Simulation summary

crystal, symmetry, system, theory, remark, E_vac − E_CBM [eV]
Pt2S3Se, P21/m, "nanosheet, 2 layers", DFT (LDA), -, 4.93
In4HgSe3, Pmn21, "(010) surface, 8.0 Å film", r²SCAN+D4, -, 3.65
GaAlCl4, P21/c, "(001)-oriented surface, 14.1 Å film", DFT (LDA), -, 3.10
Pb2SSe, I41/amd, "(101)-oriented surface, 10.7 Å film", HSEsol, -, 3.33
CdI2-type VBr2, P-3m1, "nanosheet, 2 layers", DFT (LDA), not the ground state, 3.85
BaO3, Aea2, "(010)-oriented surface, 7.1 Å film", DFT-r2SCAN, -, 1.40
Zr2SSe3, Pmn21, "nanosheet, 4 layers", mBEEF, doubtful, 5.32
CdHg2S3, Cc, "(010)-oriented surface, 18.6 Å film", HLE16, -, 5.70
pyrophyllite dehydroxylate (Al2Si4O11), -, "nanosheet, 2 layers", rVV10, -, 3.06
Rb2PdH4, I4/mmm, "(100)-oriented surface, 15.0 Å film", r²SCAN+rVV10, -, 1.98
CsNaPH, P3m1, "(11-20)-oriented surface, 10.2 Å film", r²SCAN+D3(BJ), -, 1.69
Tl3SeF, P21/m, "(010) surface, 8.5 Å film", DFT-r2SCAN, -, 2.55